Simulation summary

Crystal  Symmetry  Method  Result  measured
Ga2Si2Ti5  Cmce, #64  DFT-r2SCAN  interband part of Im ε(ω) at a photon energy of 3 eV 14; interband part of Im ε(ω) at a photon energy of 5 eV 9.2  -
Br6CeCsNa  P-31c, #163  r²SCAN+rVV10  Cs-site Vzz -2.28 ×10²¹ V/m²; asymmetry parameter η of the Cs EFG tensor 0.00; modulus of the cesium nuclear quadrupole coupling e²Qq/h 0.189 MHz; highest ν_NQR(Cs) 0.041 MHz; Na-site Vzz 0.021 ×10²¹ V/m²; asymmetry parameter η of the Na EFG tensor 0.00  -
F8SiSn2  C2/m, #12  r²SCAN+rVV10  m* of holes at 19° from the normal to (001) 1.4 m_e; b-axis hole mass mh,b 5.8 m_e; mh at 19° to [100] 18 m_e  -
AlH2K  Cmcm, #63  DFT-r2SCAN  elastic constant C11 33.7 GPa; elastic constant C12 7.2 GPa; elastic constant C13 10.3 GPa; elastic constant C22 34.1 GPa; elastic constant C23 9.8 GPa; elastic constant C33 64.0 GPa  -
Ca3GaGe3  Imm2, #44  DFT-r2SCAN  reflectance at a wavelength of 450 nm 46 %; reflectance at a wavelength of 550 nm 38 %; reflectance at a wavelength of 633 nm 32 %; reflectance at a wavelength of 650 nm 32 %  -
Rh2Sb2ScV  Pmn21, #31  DFT-r2SCAN  modulus of rigidity 57.6 GPa; Young's modulus 152 GPa; lateral contraction ratio ν 0.32; mass per unit volume 7.82 g/cm3; bulk modulus B 141 GPa; universal elastic anisotropy (AU) 0.04  -
sillenite Bi12GeO20  -  r²SCAN + SOC  r²SCAN energy gap with spin-orbit interaction 2.62 eV  band gap = 3.2 eV (single crystal)
CuH3K2  Cmce, #64  DFT-r2SCAN  shortest Cu–H bond length 1.64 Å; shortest K–H bond length 2.69 Å  -
BaLaNi2Sb2  P-3m1, #164  r²SCAN+rVV10  n(Ba 5p) per atom summed over filled states 6.0; barycentre of the filled part of the Ba 5p band referenced to the Fermi energy -13.56 eV; n(La 5d) per atom summed over filled states 2.1; n(La 4f) per atom summed over filled states 0.2; barycentre of the filled part of the La 4f band referenced to the Fermi energy -1.33 eV; n(Ni 3d) per atom summed over filled states 9.0  -
Cl8Li2PbRu  P-1, #2  r²SCAN+rVV10  ΔE_hull 59 meV atom⁻¹; crystal binding energy relative to isolated atoms 3.31 eV per atom; mass per unit volume 3.54 g/cm3; energy of formation including the spin-orbit interaction -1.325 eV per atom  -
NaMg2GaS4  I-42m  DFT-r2SCAN  formation energy from the elements -1.37 eV per atom  -
Mn2TaTe3  P21/m, #11  r²SCAN+rVV10  n(Te 5p) per atom summed over filled states 4.4; barycentre of the filled part of the Te 5p band referenced to the Fermi energy -3.55 eV  -
CsPaPdTe3  P21/m, #11  r²SCAN+rVV10  shortest Pd–Te bond length 2.71 Å; shortest Pa–Te bond length 2.92 Å; shortest Cs–Te bond length 3.76 Å  -
Ag3AuLa4  Pm, #6  DFT-r2SCAN  interband part of Im ε(ω) at a photon energy of 3 eV 7.1; interband part of Im ε(ω) at a photon energy of 5 eV 4.6  -
C10H14F6N2O4V2  P-1  r²SCAN+rVV10  opposite-spin valence band edge below the VBM 2.72 eV; onset of opposite-spin states above the bottom of the conduction band 0.00 eV  -
Magnéli phase O13V7  -  DFT-HSE06  density of states effective mass of holes 3.2 m_e; effective density of states for holes at T = 300 K 1.5e+20 cm⁻³  -
La2Mg16Ru  R3m, #160  DFT-r2SCAN  Ru-site Vzz 16.4 ×10²¹ V/m²; asymmetry parameter η of the Ru EFG tensor 0.00; modulus of the ruthenium nuclear quadrupole coupling e²Qq/h 182 MHz; highest ν_NQR(Ru) 54.7 MHz  -
Ag2Ca4Zn  R-3m, #166  DFT-r2SCAN  unscreened free-electron (Drude) plasma energy 3.49 eV; lowest principal unscreened plasma frequency 3.43 eV; ħω of the lowest plasmon 10.22 eV; localized surface plasmon resonance quality factor −ε1/ε2 at 633 nm 2.0; total solar absorptance of an opaque surface 30 %; T_vis of a 10 nm film 61 %  -
Tl2MgSnO6  R3  DFT-r2SCAN  shortest Sn–O bond length 2.05 Å; shortest Mg–O bond length 2.08 Å; shortest Tl–O bond length 2.18 Å  -
HfMo4Nb5  P4/mmm, #123  DFT-r2SCAN  width of the photon-energy range with hyperbolic dispersion 0.00 eV; mean ε2 over 800–2500 nm (interband only, no Drude term) 54  -
Cl6NpPbRb  P-31c, #163  r²SCAN+U  μ0M 0.14 T  -
LaPPt  P63/mmc, #194  DFT-r2SCAN  electronic density of states N(EF) with SO coupling 0.28 per eV per atom; cohesive energy with SOC 5.66 eV per atom  -
CaMgPd2Si2  P-3m1, #164  DFT-r2SCAN  shortest Pd–Si bond length 2.46 Å; shortest Mg–Pd bond length 2.74 Å; shortest Ca–Si bond length 3.20 Å  -
ZnC2S2O6F6  R-3  DFT-HSE06  calculated energy band gap 8.14 eV  -